Computed values

BeZnSeTe in Pmm2, -2% biaxial strain in the (010) plane by r²SCAN+D3(BJ) -> energy relative to the unstrained cell 8.271 meV/atom, mean in-plane stress, positive in tension -2.816 GPa
intermetallic VNi5 in #65, +3% strain applied along the [001] axis by MEAM (force field) (remark: doubtful: it relaxed to a cell whose proportions differ from the given one's by over 8%) -> energy relative to the unstrained cell 7.004 meV/atom, uniaxial stress, positive in tension 4.096 GPa
Mg2GeSe4 in Fd-3m, +1.5% biaxial strain in the (001) plane by mBEEF -> energy relative to the unstrained cell 3.681 meV/atom, mean in-plane stress, positive in tension 1.250 GPa
Sn8S4SeTe3 in #12, +2% strain applied along the [001] axis by r2SCAN -> energy relative to the unstrained cell 1.607 meV/atom, uniaxial stress, positive in tension 0.903 GPa